- SnHfSi2O8 [No. 119]: SevenNet-l3i5+D3(BJ) (machine-learned potential) lowest ω_opt(Γ) (< 0 if imaginary) 131.9 cm-1
- CoPt4Cu3 [P3m1]: EAM (force field) lowest ω_opt(Γ) (< 0 if imaginary) 29.65 cm-1
- Zn4Hg2SSe5 [No. 8]: Stillinger-Weber (force field) lowest ω_opt(Γ) (< 0 if imaginary) 51.17 cm-1
- NiRu7W2 [No. 156]: SevenNet-0 (machine-learned potential) lowest ω_opt(Γ) (< 0 if imaginary) 21.64 cm-1
- Ni5USi3 [No. 123]: PET-OMat-S (machine-learned potential) lowest ω_opt(Γ) (< 0 if imaginary) 38.32 cm-1
- Pb2Hg2KRb3 [No. 6]: r²SCAN lowest ω_opt(Γ) (< 0 if imaginary) 25.75 cm-1
- Pt4TaCa2Si3 [No. 115]: GGA-PBEsol lowest ω_opt(Γ) (< 0 if imaginary) 59.68 cm-1
- In2LaPt [Cmcm]: PET-MAD-S 1.6 (machine-learned potential) lowest ω_opt(Γ) (< 0 if imaginary) 57.01 cm-1
- FeCu2BaS4 [No. 121]: SevenNet-0 (machine-learned potential) lowest ω_opt(Γ) (< 0 if imaginary) 52.36 cm-1
- YIn2BiTe4 [P2/m]: GGA-PBEsol lowest ω_opt(Γ) (< 0 if imaginary) 24.18 cm-1
- Pd4Lu [No. 87]: HSE lowest ω_opt(Γ) (< 0 if imaginary) 103.2 cm-1
- C22F14 [No. 12], pressurized to 4 GPa: rVV10 lowest ω_opt(Γ) (< 0 if imaginary) 28.68 cm-1